{"formula": "AgAuBa2P2", "sg": "P-6m2", "xc": "PET-OMat-S (machine-learned potential)", "volume [Å3/atom]": 26}
{"formula": "Be2Cd2SeTe3", "sg": "C2", "xc": "DFT-PBEsol", "compression modulus [GPa]": 53}